At the rev-vdW-DF2 level, Co_1 on monolayer WS2 (unreacted with the surface) (remark: the same calculation in r2SCAN+rVV10 missed its lab check) shows a binding energy against the free atom (positive if bound) of 2.50 eV.

According to DFT (r2SCAN), interstitial N in monoclinic ZrO2 (P21/c) (in the lowest form on its migration path) (remark: not checked against measurements) has a lowest principal value of the elastic dipole (positive if it expands the crystal) (charge +3, Fermi level at the valence band top) of 3.5 eV, a middle principal value of the elastic dipole (positive if it expands the crystal) (charge +3, Fermi level at the valence band top) of 10.3 eV and a highest principal value of the elastic dipole (positive if it expands the crystal) (charge +3, Fermi level at the valence band top) of 16.3 eV.

According to DFT-LDA, the midpoint configuration between AbC AcB and AbC BaC in antiparallel-stacked bilayer SnSe2 (sites lettered from the bottom, anions in capitals) (remark: not checked against measurements) has an energy relative to AbC AcB stacking of 31.92 meV per unit cell and an interlayer spacing between the facing atomic planes of 2.893 Å.

According to DFT (r2SCAN), an O atom (bonded to 3 Ga; 2.68 Å from the defect) at an O vacancy holding one H (charge -1; as H on metal; the missing O was bonded to 3 Ga; nearest metals Ga at 1.7 Å, Ga at 1.9 Å, Ga at 2.2 Å, Ga at 2.7 Å and Ga at 3.2 Å) in non-crystalline Ga2O3 (remark: such values missed their lab check; a learned potential made the glass; metals trap two of the electrons, and in HSE06 such forms are almost never as stable as charge +1) has a quadrupole coupling C_Q of ¹⁷O of 5.81 MHz and a field-gradient asymmetry η of 0.59.